Simulation summary

Compound & Space group & Functional & Remark & Formation energy [eV/atom] & experiment \\
\hline
Ge1 Sc4 Se2 Te1 & P2/m & MACE-MPA-0 (machine-learned potential) & - & -1.33 & - \\
Cd3 Hg5 S6 Se2 & P3m1 & PET-OMat-S (machine-learned potential) & - & -0.32 & - \\
Bi1 S4 Sc2 & C2/m & r²SCAN+SOC & - & -1.58 & - \\
C2 Sc2 W1 & C2/c & r2SCAN & - & -0.63 & - \\
Ba3 O9 Sn2 Ti1 & P-3m1 & r2SCAN & - & -2.78 & - \\
Cs2 F6 Ga1 Rb1 & C2/m & r2SCAN & - & -3.07 & - \\
Ag1 Ti1 Zr4 & P4/mmm & rMS-RPBEl & doubtful: it includes the strain energy of another functional's geometry & -0.03 & - \\
C4 Ge1 Hf1 Ti2 & P3m1 & r2SCAN & - & -0.22 & - \\
Co2 V1 Zn1 & Fm-3m & PBEsol & - & -0.18 & - \\
LaPtGe3 & I4mm & PET-OMat-S (machine-learned potential) & - & -0.76 & - \\
Nb1 Pd2 Zr3 & P4/mmm & r²SCAN-L & - & -0.36 & - \\
Ba2 Cd1 H6 & P-3m1 & r2SCAN & - & -0.42 & - \\
SrAu4Sb & F-43m & PET-OMat-S (machine-learned potential) & - & -0.41 & - \\
Al4 As3 B1 N2 & I-4m2 & r2SCAN & - & -0.57 & - \\
La2 O3 & R-3c & SCAN+rVV10 & doubtful: it includes the strain energy of another functional's geometry & -3.78 & La2 O3 (A-type, P-3m1): formation enthalpy = -1793.7 kJ/mol, or -3.7181 eV/atom (298 K) \\
Ge1 Nb1 V4 & Cmmm & BLYP & doubtful: it includes the strain energy of another functional's geometry & -0.03 & - \\
Mg1 N1 Sc1 Y2 & P4/mmm & vdW-DF2 & - & -0.80 & - \\
Ba1 N1 Nb1 O2 & P4mm & MACE-MPA-0 (machine-learned potential) & - & -2.28 & - \\
Nb1 Ta1 V1 & Imma & LDA & doubtful: it includes the strain energy of another functional's geometry & 0.10 & - \\
Al2 Ni1 Si1 & P6₃/mmc & MS-PBEl & doubtful: it includes the strain energy of another functional's geometry & -0.11 & - \\
Ga5 In1 N6 & P3m1 & r2SCAN & - & -0.51 & - \\
AgPO3 & C2/m & PBEsol & - & -1.40 & - \\
Al2 Ba1 Si1 Sn1 & P3m1 & LDA & - & -0.30 & - \\
Al2 Br3 Cl2 I1 & P1 & HSE06+D3(BJ) & - & -1.47 & - \\
CaZrSb & P4/nmm & HSE06 & - & -0.89 & - \\
Al1 Ca1 Cu2 & P6₃/mmc & PET-OMat-S (machine-learned potential) & - & -0.26 & - \\
In1 Pd1 Pt1 Ti1 & F-43m & PET-OMat-S (machine-learned potential) & - & -0.65 & - \\
Cu1 Ga5 Sc3 & P-62m & r²SCAN+D3(BJ) & - & -0.67 & - \\
Ge1 Si1 & I2₁2₁2₁ & PBEsol & - & 0.01 & - \\
Ba1 La1 O6 Zr2 & P4/mmm & r2SCAN & - & -3.48 & - \\
O4 Sn1 Ti1 & I-4m2 & MACE-MPA-0 (machine-learned potential) & - & -2.44 & - \\
Ti5WCu2 & I4/mmm & PET-OMat-S (machine-learned potential) & - & -0.04 & - \\